First-principles data

formula  case  functional  remark  result
gaseous As(tBu)Cl2  name: (tert-butyl)dichloroarsine  G0W0@ωB97X-D3(BJ)//ωB97X-D3(BJ)  -  ionization energy of occupied level 13, counted from the highest, degenerate levels grouped 17.9 eV; ionization energy of occupied level 14, counted from the highest, degenerate levels grouped 20.0 eV
gaseous MoCl2(OEt)  name: dichloro(ethoxo)molybdenum  G0W0@ωB97X-D3(BJ)//ωB97X-D3(BJ)  not checked against measurements  ionization energy of occupied level 13, counted from the highest, degenerate levels grouped 13.3 eV; ionization energy of occupied level 14, counted from the highest, degenerate levels grouped 14.3 eV; ionization energy of occupied level 15, counted from the highest, degenerate levels grouped 15.6 eV; ionization energy of occupied level 16, counted from the highest, degenerate levels grouped 16.5 eV; ionization energy of occupied level 17, counted from the highest, degenerate levels grouped 16.7 eV; ionization energy of occupied level 18, counted from the highest, degenerate levels grouped 17.0 eV
gaseous Rh(SiH3)(CO)2  name: dicarbonyl(silyl)rhodium  G0W0@ωB97X-D3(BJ)//ωB97X-D3(BJ)  not checked against measurements  ionization energy of occupied level 13, counted from the highest, degenerate levels grouped 19.6 eV; ionization energy of occupied level 14, counted from the highest, degenerate levels grouped 35.4 eV
gaseous Si(NMe2)(OMe)3  name: (dimethylamino)trimethoxysilane  G0W0@ωB97X-D3(BJ)//ωB97X-D3(BJ)  -  ionization energy of occupied level 13, counted from the highest, degenerate levels grouped 16.6 eV; ionization energy of occupied level 14, counted from the highest, degenerate levels grouped 17.9 eV
gaseous ZrEtCl  name: chloro(ethyl)zirconium  G0W0@ωB97X-D3(BJ)//ωB97X-D3(BJ)  not checked against measurements; a ground state's spin is unsure  ionization energy of occupied level 13, counted from the highest, degenerate levels grouped 36.8 eV
gaseous OsCl4  name: osmium tetrachloride  G0W0@ωB97X-D3(BJ)//ωB97X-D3(BJ)  not checked against measurements; a ground state's spin is unsure  ionization energy of occupied level 13, counted from the highest, degenerate levels grouped 14.0 eV; ionization energy of occupied level 14, counted from the highest, degenerate levels grouped 14.9 eV; ionization energy of occupied level 15, counted from the highest, degenerate levels grouped 14.9 eV; ionization energy of occupied level 16, counted from the highest, degenerate levels grouped 15.0 eV; ionization energy of occupied level 17, counted from the highest, degenerate levels grouped 15.4 eV; ionization energy of occupied level 18, counted from the highest, degenerate levels grouped 15.6 eV
gaseous MnBr(CO)2  name: bromodicarbonylmanganese  G0W0@ωB97X-D3(BJ)//ωB97X-D3(BJ)  not checked against measurements  ionization energy of occupied level 13, counted from the highest, degenerate levels grouped 15.8 eV; ionization energy of occupied level 14, counted from the highest, degenerate levels grouped 16.4 eV; ionization energy of occupied level 15, counted from the highest, degenerate levels grouped 16.6 eV; ionization energy of occupied level 16, counted from the highest, degenerate levels grouped 16.9 eV; ionization energy of occupied level 17, counted from the highest, degenerate levels grouped 19.9 eV; ionization energy of occupied level 18, counted from the highest, degenerate levels grouped 22.5 eV
gaseous BMe2(OCH2CF3)  name: dimethyl(2,2,2-trifluoroethoxy)borane  G0W0@ωB97X-D3(BJ)//ωB97X-D3(BJ)  -  ionization energy of occupied level 13, counted from the highest, degenerate levels grouped 16.8 eV; ionization energy of occupied level 14, counted from the highest, degenerate levels grouped 17.1 eV; ionization energy of occupied level 15, counted from the highest, degenerate levels grouped 18.1 eV; ionization energy of occupied level 16, counted from the highest, degenerate levels grouped 19.4 eV